Formula  Symmetry  Method  Result
Tl4BiCl7  C2/m  r²SCAN+rVV10  number of electrons in occupied 6s states per Tl atom 1.9; normalized first moment of the occupied Tl 6s projected density of states about the VBM -3.27 eV; number of electrons in occupied 6p states per Tl atom 0.8; number of electrons in occupied 6s states per Bi atom 2.0; normalized first moment of the occupied Bi 6s projected density of states about the VBM -9.45 eV; number of electrons in occupied 6p states per Bi atom 1.8
Sc6CoGa2  P-62m  r²SCAN  number of electrons in occupied 3d states per Sc atom 1.8; barycentre of the filled part of the Sc 3d band referenced to the Fermi energy -1.26 eV; number of electrons in occupied 3d states per Co atom 7.9; barycentre of the filled part of the Co 3d band referenced to the Fermi energy -1.84 eV; number of electrons in occupied 4s states per Ga atom 1.3; barycentre of the filled part of the Ga 4s band referenced to the Fermi energy -6.20 eV
tetragonal Ba2Pd4CuGe3  P-4m2  r²SCAN  number of electrons in occupied 4s states per Ge atom 1.6; barycentre of the filled part of the Ge 4s band referenced to the Fermi energy -8.53 eV; number of electrons in occupied 4p states per Ge atom 3.1; barycentre of the filled part of the Ge 4p band referenced to the Fermi energy -2.82 eV
trigonal La2Zn2InGa  P3m1  r²SCAN  number of electrons in occupied 5d states per La atom 2.3; barycentre of the filled part of the La 5d band referenced to the Fermi energy -2.17 eV; number of electrons in occupied 4f states per La atom 0.2; barycentre of the filled part of the La 4f band referenced to the Fermi energy -1.42 eV; number of electrons in occupied 3d states per Zn atom 9.9; barycentre of the filled part of the Zn 3d band referenced to the Fermi energy -7.40 eV